{"formula": "the gas-phase dissociation B(AsH3)⁻ (in loosely held pieces) → B⁻ + AsH3", "xc": "ωB97M-V//ωB97X-D3(BJ)", "remark": "not checked against measurements", "dissociation energy at 0 K [eV]": 0.71}
{"formula": "GeCl⁻ + Cl dissociation channel of isolated GeCl2⁻", "xc": "ωB97M-V//ωB97X-D3(BJ)", "remark": "not checked against measurements", "dissociation energy at 0 K [eV]": 4.27}
{"formula": "gas-phase release of a singly charged chlorine cation from C2F5Cl⁺ to form C2F5", "case": "parent molecule: chloropentafluoroethane", "xc": "ωB97M-V//ωB97X-D3(BJ)", "remark": "not checked against measurements", "dissociation energy at 0 K [eV]": 4.78}
{"formula": "loss of OH⁺ from gaseous SeO(OH)⁺ to leave neutral SeO", "xc": "ωB97M-V//ωB97X-D3(BJ)", "remark": "not checked against measurements", "dissociation energy at 0 K [eV]": 6.51}
{"formula": "gas-phase dissociation Ta(O)Me2⁺ → Ta(O)Me + CH3⁺", "xc": "ωB97M-V//ωB97X-D3(BJ)", "remark": "not checked against measurements; spin-contaminated", "dissociation energy at 0 K [eV]": 5.77}
{"formula": "gas-phase dissociation SnCl3(NEt2)⁺ → SnCl3 + NEt2⁺ (rearranged)", "xc": "ωB97M-V//ωB97X-D3(BJ)", "remark": "not checked against measurements; the ion is at best metastable", "dissociation energy at 0 K [eV]": -0.50}
{"formula": "gas-phase dissociation InOBr⁺ (rearranged) → InO⁺ (as loosely held pieces) + Br", "xc": "ωB97M-V//ωB97X-D3(BJ)", "remark": "not checked against measurements", "dissociation energy at 0 K [eV]": 2.90}
{"formula": "gas-phase dissociation AsH(vinyl)⁻ → As(vinyl)⁻ + H", "xc": "ωB97M-V//ωB97X-D3(BJ)", "remark": "not checked against measurements", "dissociation energy at 0 K [eV]": 3.11}
{"formula": "gas-phase dissociation GeMeCl3⁻ → GeMeCl2 + Cl⁻", "xc": "ωB97M-V//ωB97X-D3(BJ)", "remark": "not checked against measurements", "dissociation energy at 0 K [eV]": 1.69}
{"formula": "the gas-phase dissociation SiH2I⁻ → SiH2 + I⁻", "xc": "ωB97M-V//ωB97X-D3(BJ)", "remark": "not checked against measurements", "dissociation energy at 0 K [eV]": 1.43}
{"formula": "gas-phase dissociation Zn(allyl)Me⁺ → Zn(allyl)⁺ + CH3", "xc": "ωB97M-V//ωB97X-D3(BJ)", "remark": "not checked against measurements", "dissociation energy at 0 K [eV]": 2.24}
{"formula": "gas-phase dissociation InF3(NHMe2)⁺ (in loosely held pieces) → InF3 + HNMe2⁺", "xc": "ωB97M-V//ωB97X-D3(BJ)", "remark": "not checked against measurements", "dissociation energy at 0 K [eV]": 0.63}
{"formula": "gas-phase dissociation AsH2(vinyl)⁺ → AsH2⁺ + C2H3", "xc": "ωB97M-V//ωB97X-D3(BJ)", "remark": "not checked against measurements", "dissociation energy at 0 K [eV]": 3.53}
{"formula": "gas-phase release of a singly charged bromine cation from GeH2Br⁺ to form GeH2", "xc": "ωB97M-V//ωB97X-D3(BJ)", "remark": "not checked against measurements", "dissociation energy at 0 K [eV]": 6.20}
{"formula": "gas-phase dissociation Mg(OH)(OtBu)⁺ → Mg(OH) + OtBu⁺ (rearranged)", "xc": "ωB97M-V//ωB97X-D3(BJ)", "remark": "not checked against measurements", "dissociation energy at 0 K [eV]": 1.21}
{"formula": "anion dissociation (SiF2(NH2)⁻ → SiF(NH2) + F⁻, gas phase)", "xc": "ωB97M-V//ωB97X-D3(BJ)", "remark": "not checked against measurements", "dissociation energy at 0 K [eV]": 2.83}
{"formula": "the gas-phase dissociation RuBr2(CO)3⁻ → RuBr(CO)3⁻ + Br", "xc": "ωB97M-V//ωB97X-D3(BJ)", "remark": "not checked against measurements", "dissociation energy at 0 K [eV]": 2.57}
{"formula": "gas-phase dissociation Mo(NtBu)2Br⁻ → Mo(NtBu)2⁻ + Br", "xc": "ωB97M-V//ωB97X-D3(BJ)", "remark": "not checked against measurements", "dissociation energy at 0 K [eV]": 4.46}
{"formula": "gas-phase dissociation AlCl2(OPh)⁻ → AlCl(OPh) + Cl⁻", "xc": "ωB97M-V//ωB97X-D3(BJ)", "remark": "not checked against measurements", "dissociation energy at 0 K [eV]": 2.65}
{"formula": "gas-phase dissociation Ru(CO)(PMe3)⁺ → Ru(CO)⁺ + PMe3", "xc": "ωB97M-V//ωB97X-D3(BJ)", "remark": "not checked against measurements; far from the other functionals", "dissociation energy at 0 K [eV]": 3.27}
{"formula": "gas-phase dissociation TaCl5(NCMe)⁻ → TaCl4(NCMe) + Cl⁻", "case": "NCMe: acetonitrile", "xc": "ωB97M-V//ωB97X-D3(BJ)", "remark": "not checked against measurements", "dissociation energy at 0 K [eV]": 2.14}
{"formula": "gas-phase dissociation CuCp(OH)⁻ (rearranged) → CuCp⁻ + OH", "xc": "ωB97M-V//ωB97X-D3(BJ)", "remark": "not checked against measurements; the double hybrid and the other functionals disagree; a structure keeps a stray imaginary mode", "dissociation energy at 0 K [eV]": 4.38}
{"formula": "gas-phase dissociation Cu(allyl)⁻ (rearranged) → Cu + allyl⁻", "xc": "ωB97M-V//ωB97X-D3(BJ)", "remark": "not checked against measurements", "dissociation energy at 0 K [eV]": 1.89}
{"formula": "anion dissociation (SiF3I⁻ → SiF2I + F⁻, gas phase)", "xc": "ωB97M-V//ωB97X-D3(BJ)", "remark": "not checked against measurements", "dissociation energy at 0 K [eV]": 4.14}
{"formula": "gas-phase dissociation SiH3(nPr)⁺ → SiH3 + nPr⁺ (rearranged)", "xc": "ωB97M-V//ωB97X-D3(BJ)", "remark": "not checked against measurements", "dissociation energy at 0 K [eV]": 1.10}
{"formula": "the gas-phase dissociation CHCl2Br⁺ → CHCl2 + Br⁺", "xc": "ωB97M-V//ωB97X-D3(BJ)", "remark": "not checked against measurements", "dissociation energy at 0 K [eV]": 3.63}
{"formula": "gas-phase dissociation Hf(OMe)2⁺ → Hf(OMe) + OCH3⁺ (rearranged)", "xc": "ωB97M-V//ωB97X-D3(BJ)", "remark": "not checked against measurements", "dissociation energy at 0 K [eV]": 5.98}
{"formula": "gas-phase dissociation GaMe2(NH3)⁻ (in loosely held pieces) → GaMe(NH3) + CH3⁻", "xc": "ωB97M-V//ωB97X-D3(BJ)", "remark": "not checked against measurements", "dissociation energy at 0 K [eV]": 2.22}
{"formula": "the gas-phase dissociation MoO2(NEt2)⁺ → MoO2⁺ + NEt2", "xc": "ωB97M-V//ωB97X-D3(BJ)", "remark": "not checked against measurements", "dissociation energy at 0 K [eV]": 4.52}
{"formula": "TaCl⁻ + O dissociation channel of isolated TaOCl⁻", "xc": "ωB97M-V//ωB97X-D3(BJ)", "remark": "not checked against measurements", "dissociation energy at 0 K [eV]": 8.47}
{"formula": "gas-phase dissociation C5F12⁺ → n-C3F7 + C2F5⁺", "case": "parent molecule: perfluoropentane", "xc": "ωB97M-V//ωB97X-D3(BJ)", "remark": "not checked against measurements", "dissociation energy at 0 K [eV]": 1.03}
{"formula": "gas-phase dissociation SnF4(AsH3)⁺ (in loosely held pieces) → SnF3(AsH3)⁺ + F", "xc": "ωB97M-V//ωB97X-D3(BJ)", "remark": "not checked against measurements", "dissociation energy at 0 K [eV]": 2.63}